First-principles data

Calculations on titanium-site lithium in rhombohedral BaTiO3 (R3m) with r²SCAN (remark: this charge state isn't settled) yield a Bader charge of the Li atom in charge state 0 of 0.89 e and a Bader charge of the Li atom in charge state -3 of 0.91 e.
Calculations on a Mo atom (in C12H31MoN4; bonded to 4 N, and to O of the surface) of reacted Mo(NtBu)2(NMe2)2 (turned into C12H31MoN4 (with H from the slab, on O)) on amorphous Al2O3 with 7.2 OH per nm² (coverage 0.45 per nm²) with HSE06 ΔSCF on r²SCAN+rVV10 geometries (remark: not checked against measurements; one small patch, and a learned potential made the glass; the surface is metastable, as it has a lower form; other products may be lower; less sure for a transition metal in a compound) yield a core-level Mo 3d5/2 binding-energy shift (relative to Mo bonded to 4 N in gaseous Mo(NtBu)2(NMe2)2) of 0.80 eV.
With HSE06 ΔSCF on r²SCAN geometries, we obtain for a Zn atom (neighbours O at 1.91, 1.98 and 2.05 Å; H at 1.62 Å; nearest metal Zn at 2.76 Å; 1.62 Å from the defect) at an O vacancy with one H 2.6 Å away (charge -1; as H on metal; the missing O was bonded to 2 In and 2 Zn; the metals nearest to the vacant site are In at 1.6 Å, In at 2.0 Å, Zn at 2.2 Å, Zn at 2.3 Å and Ga at 3.4 Å) in amorphous InGaZnO4 of low density (5.24 g/cm³) (remark: not checked against measurements; a learned potential made the glass; metals trap two of the electrons, and in HSE06 such forms are almost never as stable as charge +1; without the cell's charged background, about 0.2 eV higher per unit of positive charge) a Zn 2p chemical shift in binding energy, referenced to the average of all Zn sites in the defect-free film of -0.19 eV.
With rev-vdW-DF2, we obtain for Ni(CH2CHCH2)Cp adsorbed on Ni/Si-terminated NiSi(111) precovered with 5.2 Cl per nm² (1.16 nm² cell) (remark: the search may have missed a lower arrangement of the layer) a net Bader charge of the adsorbate of 0.27 e, a ΔΦ (after minus before adsorption) of -1.05 eV and a largest harmonic frequency of the adsorbed species of 3163 cm⁻¹.
With HSE06 on r²SCAN geometries, we obtain for a single interstitial Ru atom in a-TiSi2O6 (charge state 0, averaged over the lowest-energy site in each cell) (remark: not checked against measurements; a learned potential made the glass; an electronic state is unsure) an incorporation energy relative to an isolated Ru atom of -2.14 eV.
With r²SCAN, we obtain for an O atom (bonded to 2 In and 2 Zn; 3.04 Å from the defect) at an O vacancy with one H 2.0 Å away (charge -1; as H on metal; the missing O was bonded to 3 In and 1 Zn; the metals nearest to the vacant site are Zn at 1.5 Å, In at 2.0 Å, In at 2.3 Å, In at 2.8 Å and In at 3.0 Å) in amorphous InZnO_x (In/Zn = 1/1) (remark: such values missed their lab check; a learned potential made the glass; it may ionize in a larger cell; metals trap two of the electrons, and in HSE06 such forms are almost never as stable as charge +1) a ¹⁷O QCC (C_Q) of 2.80 MHz and a quadrupolar asymmetry parameter ηQ of 0.83.
Calculations on an In atom (bonded to 5 O at 2.06 to 2.27 Å) in amorphous In-Ga oxide (In:Ga = 2:1) (defect-free, quenched sample 5) with r²SCAN (remark: such values missed their lab check, which had only other elements; a learned potential made the glass) yield a ¹¹⁵In nuclear quadrupole coupling constant (C_Q) of 117 MHz and a quadrupolar asymmetry parameter ηQ of 0.85.
Calculations on the rhodium interstitial in GaAs (total spin moment of 2 μB in the +1 charge state and 1 μB in the 0 charge state) with DD-r²SCAN + one-dimensional multiphonon theory with HSE06 coupling (remark: from an extrapolated curve; other routes probably dominate; such values missed their lab check badly, and real capture can be far faster) yield a σp(T = 300 K) for direct multiphonon capture of a hole at a defect of charge 0 of 1.2e-19 cm².
With ωB97M-V//r²SCAN+rVV10, we obtain for the reaction Ti(NMe2)4 → Ti(NMe2)3* + NMe2* (dissociative adsorption) on bare InAs(110) facet (surface cell area 1.57 nm²) (remark: r2SCAN+rVV10 missed its lab check on barriers; a higher saddle may lie on the way; the saddle covers only a later part of the step; the saddle covers only part of the step) an Ea,rev of 0.12 eV.
With r²SCAN, we obtain for the 14 non-hydroxyl O atoms (those within 4 Å of the defect) at interstitial H (charge -1; as a hydroxyl; nearest metals Ga at 2.4 Å, Ga at 2.5 Å, Ga at 2.6 Å, Ga at 3.0 Å and In at 3.1 Å) in a-In–Ga–Zn–O with cation ratio In:Ga:Zn = 1:4:1 (remark: not checked against measurements; a learned potential made the glass; metals trap two of the electrons, and in HSE06 such forms are almost never as stable as charge +1; without the cell's charged background, about 0.2 eV higher per unit of positive charge) an initial-state ⟨EB(defect) − EB(no defect)⟩ for the O 1s level of the same atoms of 0.01 eV.
Calculations on one impact of a neutral 35 eV Ar atom on GaN (0001) bearing three Cl atoms for each four Ga atoms of the top layer (incidence angle 0° from the normal, aiming point displaced 0.1 Å from the centre of the widest gap between the outermost atoms, closest approach of the incident line 0.89 Å to Ga 0.1 Å down and 0.96 Å to N 0.7 Å down from the top, substrate temperature 0 K, depths taken below the uppermost host atom, with negative values above it) with r²SCAN molecular dynamics (remark: one trajectory, not a mean) yield a PE gain (t = 33.3 fs) of 16.22 eV, a PE gain (t = 65 fs) of 16.52 eV, a PE gain (t = 123.8 fs) of 22.89 eV, a PE gain (t = 181.5 fs) of 16.73 eV, a PE gain (t = 219.3 fs) of 13.30 eV and a PE gain (t = 260.6 fs) of 14.12 eV.
With PW6B95-D3(BJ)//ωB97X-D3(BJ), we obtain for the gas-phase insertion Ta(CH3)3Cl2 + SiCl2 → Ta(SiCl3)(CH3)3Cl (remark: the same calculation in ωB97M-V missed its lab check on transition metals' reaction enthalpies) a ΔrH(298 K) of -80.9 kJ mol⁻¹.
Calculations on an In atom (bonded to 5 O; 3.52 Å from the defect) at an O vacancy with one H 4.1 Å away (charge +1; as H on metal; the missing O was bonded to 3 Ga; the metals nearest to the vacant site are Ga at 2.2 Å, Ga at 2.6 Å, Ga at 2.9 Å, Ga at 3.1 Å and Ga at 3.1 Å) in amorphous InGaO_x (In/Ga = 1/5) with r²SCAN (remark: not checked against measurements; a learned potential made the glass; without the cell's charged background, about 0.2 eV higher per unit of positive charge; with the core hole its sign may differ) yield an initial-state In 1s core-level binding energy shift relative to the In average in the defect-free film of 0.34 eV and an initial-state contribution to the In 1s binding energy shift, referenced to the same atom with no defect present of -0.18 eV.
Calculations on an O atom (bonded to 2 Si at 1.64 Å with an angle of 124°; 2.7 Å from the defect's centre; 3.6 Å into the amorphous SiO2 from the interface) at a Si dangling bond (backed by three O) with added OH (charge 0; 4.5 Å into the amorphous SiO2 from the interface) in a stack of SiO2/Si(110) with PBEsol ΔSCF on HSE06 geometries (remark: atoms' shifts narrowly missed their lab check; one small model of the interface) yield an O 1s XPS peak shift toward higher binding energy from the average position inside the amorphous SiO2 before the defect is introduced of 0.15 eV, an O 1s binding energy shift due to initial-state effects, relative to the line averaged over the interior of the amorphous SiO2 before the defect is introduced of 0.37 eV and a ΔBE(O 1s), final-state component, w.r.t. avg. BE inside defect-free a-SiO2 of -0.22 eV.
With binary-encounter-Bethe (BEB) theory on G0W0 levels//ωB97X-D3(BJ), we obtain for gaseous TaCl5(CO) (name: carbonylpentachlorotantalum) (remark: not checked against measurements) a σ_max (total electron-impact ionization) of 24.0 Å² and an electron energy at the ionization cross section maximum of 71 eV.
Calculations on monolayer WS2 with an adsorbed Sn_3 cluster (minimum-energy configuration found, non-reacted with the surface) with GGA-PBEsol (remark: the same calculation in r2SCAN+rVV10 missed its lab check; the program warned about an electronic state) yield a cohesive energy per atom of the adsorbed cluster, including its bonding to the surface, vs. free atoms (positive = bound) of 2.36 eV.
Calculations on the iridium interstitial in Ta (P4_2/mnm) with RPBE on r²SCAN geometries (remark: not checked against measurements) yield a solution energy of Ir relative to bulk Ir of 1.54 eV.
With rev-vdW-DF2, we obtain for one palladium atom incorporated substitutionally on the tantalum sublattice 0.6 Å beneath the epsilon-TaN(10-11) surface terminated by nitrogen a height h of Pd above the top atoms of the bare surface of -0.54 Å, a shift of Pd from its lattice site of 0.57 Å, a closest palladium–nitrogen contact distance of 2.08 Å, a closest palladium–tantalum contact distance of 2.59 Å, an atoms-in-molecules (AIM) charge of palladium of -0.01 e and a maximum relaxation distance of any host atom of 0.19 Å.
With r²SCAN+rVV10, we obtain for one H2 molecule in glassy As2Se3 (at the bottleneck of one simulation cell, centered 2.2 Å from the nearest atom of the unperturbed glass, shortest guest–host contact H···Se 2.59 Å) (remark: not checked against measurements; a learned potential made the glass; a lower path may be missing) an energy barrier for permeation from the gas phase to the highest saddle point on the most favourable path through the glass of 0.53 eV, an activation energy for diffusion, from the most stable site to the top of the easiest path through the glass of 0.61 eV and a zero-point vibrational energy correction to the permeation barrier height of 0.09 eV.
With HSE06 on r²SCAN geometries, we obtain for an In atom (bonded to 5 O; 3.42 Å from the defect) at an O vacancy holding one H (charge +1; as H on metal; the missing O was bonded to 1 Ga and 3 Zn; nearest metals Zn at 2.0 Å, Zn at 2.2 Å, Ga at 2.3 Å, Zn at 2.7 Å and Zn at 3.3 Å) in a-In–Ga–Zn–O with cation ratio In:Ga:Zn = 2:1:2 (remark: such values missed their lab check, which had only other elements; a learned potential made the glass) a ¹¹⁵In nuclear quadrupole coupling constant (C_Q) of 169 MHz.
With RPBE//r²SCAN+rVV10, we obtain for the reaction Br(g) → Br(surface) on initially bare Rh(111), after adsorbing 12.1 Br per nm² (0.75 nm² cell) (remark: r2SCAN+rVV10 missed its lab check; a rebuilt layer, which a real surface needn't reach; r2SCAN+rVV10's magnetism here may be an artefact) an integral reaction energy at this coverage, averaged from zero coverage of -1.82 eV.
With ωB97M-V/SMD//B3LYP-D4, we obtain for the second intermediate in the H3PO4-assisted hydrolysis of the Si–N bond of SiF3-NHSi(NH2)3 (silicon nitride cluster model) in aqueous solution (3 further explicit waters, etchant at 1 mol/L, associative path; at this point: adduct) a WBI of the Si–N bond to the leaving group of 0.70, a charge of the central Si in Knizia's intrinsic atomic orbital scheme of 1.97 e, a net atomic charge of the leaving N from IAO population analysis of -1.19 e and a Si–O Wiberg index for the newly created bond of 0.69.
Calculations on aluminum-site scandium adjacent to aluminum-site zirconium in AlN (charge 0, spin 1/2, about C1 symmetry, nucleus: Al with 4 N at 1.88 to 1.89 Å, 3.2 Å from the atom with the most spin) with DD-PBE0 on HSE06 geometries yield a ²⁷Al CQ of 1.67 MHz and a spin density integrated over the atom's Voronoi cell of 0.004 electrons.
Calculations on the recoil ejection of AlCl2 from the surface of Cl/Al(100) at a coverage of 6.3 atoms/nm² (T = 0 K, supercell area 1.27 nm², outward normal recoil of the whole AlCl2 species, with its Al atom 1.81 Å deeper than the topmost atom and 2 Al–Cl bonds to the surface) with r²SCAN molecular dynamics (remark: this method missed its lab check on differences between elements' cohesive energies; the threshold for a recoil of one of its atoms alone could be quite different) yield a minimum recoil energy for the Al to leave as AlCl3 of 2.73 eV.
With PBEsol (partly with r²SCAN force constants) + T-matrix and Boltzmann transport, we obtain for phosphorus-site fluorine in zinc-blende BP (q = -1, spin 1/2, with off-center relaxation of F, phonon-electron scattering omitted) (remark: the same calculation in r2SCAN missed its lab check on dopants that give free carriers; leaves out scattering by the defect's spin or reorientation; from a small supercell, whose images affect the defect strongly) a n_defect for a 10% reduction in κL at 300 K of 1.4e+18 cm⁻³ and a n_defect for a 50% reduction in κL at 300 K of 2.3e+19 cm⁻³.
Calculations on substitutional Ru solute on the Os site at the (0001) deformation fault (I2) in Os (P6_3/mmc) with PBEsol on r²SCAN geometries (remark: not checked against measurements) yield an E_seg at the site nearest the fault plane, negative for binding of -0.031 eV.
Calculations on substitutional B on the Si site at the Si-core vacancy-type Frank partial in SiC (P6_3mc) (4H, 1/4[0001] Burgers vector, ⟨11-20⟩ line, (0001) fault, lowest core configuration found, one defect per 12.3 Å of dislocation line) with HSE06 on r²SCAN geometries (remark: not checked against measurements) yield a most stable charge state at the dislocation core with the Fermi level at mid-gap of 1 e, an equilibrium charge state q in the bulk for EF = E_VBM + Eg/2 of -1 e, a charge transition level ε(+1/0) at the dislocation core, relative to the bulk VBM of 1.58 eV, a charge transition level ε(0/-1) at the dislocation core, relative to the bulk VBM of 1.85 eV and a charge transition level ε(0/-1) in the bulk, relative to the VBM of 0.15 eV.
Calculations on zirconium-site yttrium adjacent to an oxygen-site vacancy in ZrSiO4 (I4_1/amd) (charge 0, spin 1/2, about Cs symmetry, nucleus: Zr with 8 O at 2.11 to 2.28 Å, 3.66 Å from the atom with the most spin) with DD-PBE0 on HSE06 geometries (remark: this charge is never the stable one; the isotropic part lacks core polarization) yield an anisotropic component (A∥ − A_iso)/2 of the ⁹¹Zr hyperfine tensor of -2.28 MHz.
Calculations on the precursor complex for the gas-phase Ta(CH3)3Cl2 + SiF2 → Ta(SiClF2)(CH3)3Cl insertion (in the singlet electronic state) with PW6B95-D3(BJ)//ωB97X-D3(BJ) (remark: not checked against measurements) yield an enthalpy change from the free reactants at 298 K of -21.4 kJ mol⁻¹.
Calculations on an unsupported (-111) nanosheet comprising 6 cationic layers of m-HfO2 (P21/c) (each face with 2 H2O taken up, 2 Y-for-Hf substitution plus 1 O vacancy per 44 Å² cell, dopants at the surface) with r²SCAN on r²SCAN+rVV10 geometries (remark: the same calculation in r2SCAN+rVV10 missed its lab check; includes a lasting rearrangement of the host) yield an E_seg (vs. film center, negative = favorable) of -0.962 eV per Y.
Calculations on gallium-site silicon adjacent to gallium-site titanium in β-Ga2O3 (charge +1, spin 1/2, on the Ga site with 4 O at a mean 1.84 Å and the Ga site with 6 O at a mean 2.00 Å, about Cs symmetry, nucleus: Ga with 4 O at 1.82 to 1.86 Å, 3.3 Å from the atom with the most spin, mean of 2 alike) with HSE yield a ⁶⁹Ga quadrupole coupling constant of 13.8 MHz, an electric field gradient asymmetry parameter of 0.77, a spin density integrated over the atom's Voronoi cell of 0.003 electrons, a site-projected net spin of s character (PAW sphere) of 0.002 electrons and a net p-electron spin within the atom's projector augmented-wave sphere of 0.002 electrons.
Calculations on gaseous Ru(CH3C(O)CHC(CH2)O)(acac)2 (acac: acetylacetonate) with ωB97M-V//ωB97X-D3(BJ) (remark: the singlet is spin-contaminated, so the true gap may be twice this) yield an energy of the singlet state with respect to the triplet state of 2.7 kJ mol⁻¹.